Calculated properties

Calculations on Sr8InGa2 (space group Imm2) with r²SCAN yield a net spin moment of 0.1 μ_B/atom.
With r²SCAN, we obtain for Co2ZnGa5 (space group P42/m) a net spin moment of 0.1 μ_B/atom.
Calculations on GdCrBr6 (space group C2) with r2SCAN+U+rVV10 yield a net spin moment of 0.5 μ_B/atom.
Calculations on Sc2CoPt9 (space group P4/mmm) with r²SCAN yield a net spin moment of 0.0 μ_B/atom.
Calculations on Mn3B (space group Cmcm) with r²SCAN yield a net spin moment of 0.0 μ_B/atom.
Calculations on Ni5CoSe8 (space group F-43m) with r²SCAN yield a net spin moment of 0.0 μ_B/atom.
With r2SCAN+U, we obtain for WP2O7 (space group P21) a net spin moment of 0.2 μ_B/atom.
With r²SCAN, we obtain for La3PtGa3 (space group Imm2) a net spin moment of 0.1 μ_B/atom.
With r2SCAN+rVV10, we obtain for HgNp2Cl6 (space group C2/m) a net spin moment of 0.0 μ_B/atom.
With r2SCAN+U, we obtain for copper(II) fluoride (space group Pbca) a net spin moment of 0.0 μ_B/atom.
Calculations on Y8CoAl3 (space group P63mc) with r²SCAN yield a net spin moment of 0.0 μ_B/atom.
With r²SCAN, we obtain for Y3Sc3IrGe2 (space group Amm2) a net spin moment of 0.0 μ_B/atom.